Calculated properties

r²SCAN+rVV10 gives a freestanding (010)-oriented Hf0.5Zr0.5O2 thin film 6 cation layers thick, cut from the ferroelectric orthorhombic Pca2_1 phase (polar axis c, Hf and Zr in alternate planes, 2×1 cell, bare, doped with 1 Ti for Hf per 53 Å² cell, dopants in the outermost cation layer) (remark: this method missed its lab check) a segregation energy from the film's middle (negative if favorable) of -0.657 eV per Ti.